Simulation summary

| compound | system | functional | Ω_rel for q = +1 with E_F at the valence-band maximum [Å3] | V_rel (q = +1, E_F = CBM) [Å3] | gradient of formation energy against tensile biaxial strain, (001) plane, charge +1, p-type limit (E_F at VBM) [meV/%] | strain derivative of the defect formation energy for uniaxial stress along [110] (tensile strain positive), charge state +1, E_F at the VBM, minimum over defect orientations [meV/%] | upper limit over orientations of the formation energy vs. tensile strain slope, uniaxial stress along [110], charge +1, Fermi energy at the valence band edge [meV/%] |
|---|---|---|---|---|---|---|---|
| c-silicon | Sb–S defect pair (Sb_Si–S_Si), most stable geometry for each charge state | hybrid DFT (HSE06) | 10.2 | 7.4 | -79 | -84 | 10 |